the reaction Al(dmap)I* → Al(dmap)* + I* on Al-terminated θ-CuAl2(001) (dmap: 1-dimethylamino-2-propoxide) was studied in harmonic transition-state theory on RPBE//rev-vdW-DF2 (remark: a lower minimum than the products' lies just after the saddle), where its log10 of the reverse rate coefficient in s⁻¹ per surface site at 300 °C, for unit coverages of the reacting species equals 11.4. Within rev-vdW-DF2//r²SCAN+rVV10, the removal of one surface atom as AlF3(g) on AlN(10-10), with one OH on each top Al and one H on each top N, after replacing 4.3 OH per nm² by F (0.93 nm² cell) (remark: not checked against measurements; an upper bound; the starting surface has a lower form) is found to have an energy required for removal at the least strongly held site found, any ligands being taken from the surface of 6.78 eV. Within scalar-relativistic MP2, an isolated neutral N–Au atom pair (lowest electronic state found, head-on collision, vs. center-of-mass energy) (remark: not checked against measurements) is found to have a classical turning point at 1 eV of 1.499 Å, a classical turning point at 3 eV of 1.421 Å, a classical turning point at 10 eV of 1.279 Å, a classical turning point at 30 eV of 1.103 Å, a classical turning point at 100 eV of 0.879 Å and a classical turning point at 300 eV of 0.678 Å. Within optB88-vdW//rev-vdW-DF2, the reaction Mo((CH3)3CN)2(N(CH3)2)2(g) → Mo(s) + 2 CH3C(CH2)CH3(g) + 4 HCN(g) + 5 H2(g) (remark: this method missed its lab check, putting depositions too far uphill) is found to have an electronic reaction energy ΔE<sub>r</sub> of 8.80 eV, a Gibbs free energy of reaction at 200 °C and 1 bar partial pressure of each gas of 0.48 eV, a Gibbs free energy of reaction at 300 °C and 1 bar partial pressure of each gas of -0.95 eV and a Gibbs free energy of reaction at 400 °C and 1 bar partial pressure of each gas of -2.39 eV. Within PBE0-D3(BJ)/SMD//B3LYP-D4, acid hydrolysis of the Si–N bond of Si(NH<sub>2</sub>)<sub>2</sub>-NH in the Si(NH<sub>2</sub>)<sub>2</sub>NH(SiH<sub>2</sub>NH)<sub>2</sub> ring (silicon nitride cluster model) with H<sub>3</sub>O⁺ in aqueous solution (explicit solvation by 3 further H2O, 1 mol dm⁻³ etchant, by an associative mechanism) (remark: this method missed its lab check) is found to have a Gibbs free energy of the reactant complex relative to the separated reactants at 25 °C of -27.9 kJ/mol, a ΔG of TS1 for Si-O bond formation at 25 °C with respect to the separate reactants of 8.1 kJ/mol, a relative free energy ΔG of the adduct IM1 at 25 °C (separated reactants taken as zero) of -7.4 kJ/mol, a free energy of the second transition state (2 hydrogen transfers) with respect to the isolated reactants at 25 °C of 6.3 kJ/mol, a G(INT2, adduct) − G(separated reactants) at 25 °C of -17.8 kJ/mol and a ΔG(TS3, 2 H transfers) vs. separated reactants at 25 °C of 3.5 kJ/mol. Within PBE0-D3(BJ) on r²SCAN+rVV10 geometries, the reaction Hf-O + H2 → Hf-H + H-O of one molecule with one Hf-O bond in amorphous HfO2 (mean over 3 typical bonds) (remark: the same calculation in r2SCAN+rVV10 missed its lab check on reaction energies; a learned potential made the glass; the search is unsure in glasses with a metal; at some sites the attacked bond doesn't fully break) is found to have a reaction energy relative to the gas-phase molecule and the pristine glass (negative = exothermic) of 1.69 eV. a substrate-free Hf<sub>0.5</sub>Zr<sub>0.5</sub>O<sub>2</sub> film 5 cation layers thick, cut parallel to the (101) plane of the tetragonal P42/nmc crystal (indices based on a 3.6 × 3.6 × 5.2 Å unit cell, layered Hf/Zr ordering, 2 adsorbed H<sub>2</sub>O per face, 45 Å² surface cell) was studied in PBEsol on r²SCAN+rVV10 geometries (remark: the same calculation in r2SCAN+rVV10 missed its lab check; it may have no barrier to the lower form; only metastable), where its E<sub>surf</sub> (mean of both faces, relative to the crystal and free H2O at 0 K) equals 0.26 J m-2 and its adsorption energy per H<sub>2</sub>O relative to the bare film (negative if favorable) equals -1.341 eV. gaseous AlH2(tBu)⁺ (doublet, cation of: (tert-butyl)dihydridoaluminium) was studied in ωB97X-D3(BJ), where its Al Hirshfeld charge equals 0.65 e, its q<sub>Hirshfeld</sub> of each terminal H on the central Al equals -0.10 e, its Hirshfeld (stockholder) charge of the tertiary butyl group equals 0.56 e, its Hirshfeld spin population on the Al atom equals 0.15, its Hirshfeld N<sub>α</sub> − N<sub>β</sub> for each terminal H on the central Al equals 0.02 and its Hirshfeld spin population on the tert-butyl ligand equals 0.81. one Co atom filling a monovacancy 4.2 Å beneath the Ru(0001) surface was studied in rev-vdW-DF2 (remark: this method missed its lab check on pure metals; a lower magnetic state may have been missed), where its substitutional defect formation energy E<sub>f</sub> (μ_Co from ferromagnetic bulk Co, μ_Ru from bulk Ru) equals 0.36 eV. Within transition-state theory on optB88-vdW//r²SCAN+rVV10, HfCl4 adsorbed on a full inhibitor layer of acetic acid (bound by AcOH + OH* → C2H3O2* + H2O; 4.1 per nm²), less one molecule per cell, on amorphous TiO2 with 4.1 OH per nm² (1.46 nm² cell) (remark: not checked against measurements; one patch of a glass that a learned potential made; with estimated vibrations) is found to have an E<sub>a</sub>(molecular desorption, 250 °C) in the Arrhenius rate law of 1.19 eV, a lg(k<sub>des</sub>/s⁻¹), molecular desorption, T = 150 °C of 3.1, a lg(k<sub>des</sub>/s⁻¹), molecular desorption, T = 250 °C of 5.9 and a lg(k<sub>des</sub>/s⁻¹), molecular desorption, T = 350 °C of 7.7. Within RPBE on r²SCAN+rVV10 geometries, one Ca atom on free-standing pristine monolayer InSe (remark: not checked against measurements; may not be converged) is found to have a penetration barrier through the sheet from the most stable site of 2.74 eV. gaseous ZnEt(iPr) (name: ethyl(isopropyl)zinc) was studied in r²SCAN-D4//ωB97X-D3(BJ) (remark: this method's mean absolute error is over its lab check's limit), where its vertical ionization potential equals 7.99 eV. The reaction Nb-O + H2O → Nb-OH + H-O of one molecule with one Nb-O bond in a-Nb<sub>2</sub>O<sub>5</sub> (final state, one representative site with initial d(Nb–O) = 2.05 Å and ∠Nb–O–Nb = 110°, attacked Nb neighbors 7 O, leaving O neighbors 2 Nb) was studied in r²SCAN+rVV10 (remark: a learned potential made the glass; other bonds change too; the attacked bond doesn't fully break), where its atoms-in-molecules (AIM) charge on the Nb undergoing attack equals 2.89 e, its partial charge (Bader) on the leaving O equals -1.24 e, its Bader charge on the O atom of the molecule equals -1.24 e and its Bader charge q(H) of the transferred atom equals 0.66 e. the reaction SiClF<sub>3</sub>(a) → SiClF<sub>2</sub>(a) + F(a) on IrSi(011), Si termination, b < a < c axis convention was studied in harmonic transition-state theory on RPBE//rev-vdW-DF2, where its log10 of the reverse rate coefficient in s⁻¹ per surface site at 300 °C, for unit coverages of the reacting species equals -5.9 and its log10 of the reaction probability per gas-surface collision at 300 °C equals -14.2. Within HSE06 + transition-state theory with a kT/h prefactor, a regular Si-O bond near the interface of amorphous SiO2 on amorphous InGaZnO4 (model 2) (2.1 Å into the amorphous SiO2 from interface 1, total charge 0, reaction: Si-O + NH3 → Si-NH2 + H-O) (remark: one path at one site in one model; may include a change elsewhere in the stack; not checked against measurements) is found to have a lg(k<sub>f</sub>/s⁻¹), ZPE-corrected, at 125 °C of -9.7, a lg(k<sub>f</sub>/s⁻¹), ZPE-corrected, at 400 °C of -0.3, a log10 of the ZPE-corrected reverse rate constant in s⁻¹ at 125 °C of -2.3 and a log10 of the ZPE-corrected reverse rate constant in s⁻¹ at 400 °C of 4.2. An O atom (bonded to C, and to Zr of the surface; O-C 1.17 Å, O-surface Zr 2.44 Å; one of 2 alike) of intact adsorbed Mo(CO)6 on pristine monoclinic ZrO<sub>2</sub>(-111) (surface concentration Γ = 0.75 nm⁻²) was studied in r²SCAN on r²SCAN+rVV10 geometries, where its Bader charge on O in the ground state equals -1.23 e, its Bader charge on core-ionised O, counting the hole's positive charge equals -0.76 e, its change in adsorbate Bader electron population from the ground state to the core-hole state (overestimates electron transfer) equals 0.16 and its range (max − min) of O 1s shifts over like atoms in the initial-state approximation equals 0.15 eV.